Ba2Pd (space group P-3m1)
functional: r2SCAN+rVV10
theoretical band gap: 0.00 eV